Computed values

[scalar-relativistic Hartree-Fock] an isolated pair of neutral Xe and W atoms, lowest electronic state found, relative to the separate atoms (remark: not checked against measurements; lacks spin-orbit coupling, which matters here): interatomic potential energy U(r) at r = 1.2 Å = 149.0 eV, interatomic potential energy U(r) at r = 1.3 Å = 103.0 eV, interatomic potential energy U(r) at r = 1.4 Å = 71.66 eV, interatomic potential energy U(r) at r = 1.5 Å = 49.54 eV, interatomic potential energy U(r) at r = 1.6 Å = 34.62 eV, interatomic potential energy U(r) at r = 1.8 Å = 17.43 eV
[scalar-relativistic MP2] isolated Mn⁰–W⁰ atom pair, most stable electronic state found, E = 0 for the dissociated atoms (remark: not checked against measurements; lacks spin-orbit coupling, which matters here): interatomic potential energy U(r) at r = 1 Å = 116.9 eV, interatomic potential energy U(r) at r = 1.1 Å = 64.42 eV, interatomic potential energy U(r) at r = 2 Å = 0.550 eV
[scalar-relativistic Hartree-Fock] isolated Li⁰–Pt⁰ atom pair, most stable electronic state found, E = 0 for the dissociated atoms (remark: not checked against measurements): interatomic potential energy U(r) at r = 0.125 Å = 9658.5 eV, interatomic potential energy U(r) at r = 0.15 Å = 6858.0 eV, interatomic potential energy U(r) at r = 0.2 Å = 3785.1 eV, interatomic potential energy U(r) at r = 0.25 Å = 2312.6 eV, interatomic potential energy U(r) at r = 0.3 Å = 1519.7 eV, interatomic potential energy U(r) at r = 0.35 Å = 1041.3 eV
[scalar-relativistic ωB97M-V] an isolated pair of neutral C and I atoms, lowest electronic state found, relative to the separate atoms (remark: not checked against measurements): interatomic potential energy U(r) at r = 1.1 Å = 41.54 eV, interatomic potential energy U(r) at r = 1.2 Å = 25.11 eV, interatomic potential energy U(r) at r = 1.3 Å = 14.30 eV, interatomic potential energy U(r) at r = 1.4 Å = 7.332 eV, interatomic potential energy U(r) at r = 1.5 Å = 2.938 eV, interatomic potential energy U(r) at r = 1.6 Å = 0.234 eV
[scalar-relativistic MP2] isolated Mn⁰–Rb⁰ atom pair, most stable electronic state found, E = 0 for the dissociated atoms (remark: not checked against measurements): interatomic potential energy U(r) at r = 3.5 Å = 0.006 eV
[scalar-relativistic ωB97M-V] isolated Ne⁰–Cu⁰ atom pair, most stable electronic state found, E = 0 for the dissociated atoms (remark: not checked against measurements): interatomic potential energy U(r) at r = 1.6 Å = 2.379 eV, interatomic potential energy U(r) at r = 1.8 Å = 1.073 eV, interatomic potential energy U(r) at r = 2 Å = 0.535 eV, interatomic potential energy U(r) at r = 2.2 Å = 0.284 eV, interatomic potential energy U(r) at r = 2.4 Å = 0.154 eV, interatomic potential energy U(r) at r = 2.6 Å = 0.082 eV
[scalar-relativistic LDA] isolated H⁰–Ca⁰ atom pair, most stable electronic state found, E = 0 for the dissociated atoms (remark: not checked against measurements): interatomic potential energy U(r) at r = 0.6 Å = 41.80 eV, interatomic potential energy U(r) at r = 0.7 Å = 25.97 eV, interatomic potential energy U(r) at r = 0.8 Å = 16.66 eV, interatomic potential energy U(r) at r = 0.9 Å = 10.79 eV, interatomic potential energy U(r) at r = 1 Å = 6.880 eV, interatomic potential energy U(r) at r = 1.1 Å = 4.126 eV
[scalar-relativistic CCSD(T)] isolated I⁰–Ta⁰ atom pair, most stable electronic state found, E = 0 for the dissociated atoms (remark: not checked against measurements): interatomic potential energy U(r) at r = 0.6 Å = 2252.3 eV, interatomic potential energy U(r) at r = 0.7 Å = 1287.8 eV, interatomic potential energy U(r) at r = 0.8 Å = 762.0 eV, interatomic potential energy U(r) at r = 0.9 Å = 472.1 eV, interatomic potential energy U(r) at r = 1 Å = 303.5 eV
[scalar-relativistic CCSD(T)] isolated Kr⁰–Zr⁰ atom pair, most stable electronic state found, E = 0 for the dissociated atoms (remark: not checked against measurements): interatomic potential energy U(r) at r = 0.9 Å = 294.7 eV, interatomic potential energy U(r) at r = 1 Å = 197.2 eV, interatomic potential energy U(r) at r = 1.1 Å = 134.0 eV, interatomic potential energy U(r) at r = 1.2 Å = 92.47 eV, interatomic potential energy U(r) at r = 1.3 Å = 63.17 eV, interatomic potential energy U(r) at r = 1.4 Å = 43.60 eV
[scalar-relativistic r²SCAN] isolated Be⁰–Hg⁰ atom pair, most stable electronic state found, E = 0 for the dissociated atoms (remark: not checked against measurements): interatomic potential energy U(r) at r = 0.15 Å = 9241.3 eV, interatomic potential energy U(r) at r = 0.2 Å = 5122.8 eV, interatomic potential energy U(r) at r = 0.25 Å = 3161.6 eV, interatomic potential energy U(r) at r = 0.3 Å = 2087.9 eV, interatomic potential energy U(r) at r = 0.35 Å = 1428.3 eV, interatomic potential energy U(r) at r = 0.4 Å = 1002.3 eV
[scalar-relativistic CCSD(T)] isolated N⁰–S⁰ atom pair, most stable electronic state found, E = 0 for the dissociated atoms (remark: not checked against measurements): interatomic potential energy U(r) at r = 0.1 Å = 8465.5 eV, interatomic potential energy U(r) at r = 0.125 Å = 5952.1 eV, interatomic potential energy U(r) at r = 0.15 Å = 4409.5 eV, interatomic potential energy U(r) at r = 0.2 Å = 2665.5 eV, interatomic potential energy U(r) at r = 0.25 Å = 1716.4 eV, interatomic potential energy U(r) at r = 0.3 Å = 1144.0 eV
[scalar-relativistic ωB97M-V] isolated Cl⁰–Hf⁰ atom pair, most stable electronic state found, E = 0 for the dissociated atoms (remark: not checked against measurements; lacks spin-orbit coupling, which matters here): interatomic potential energy U(r) at r = 1.6 Å = 6.306 eV, interatomic potential energy U(r) at r = 1.8 Å = -0.927 eV, interatomic potential energy U(r) at r = 2 Å = -3.997 eV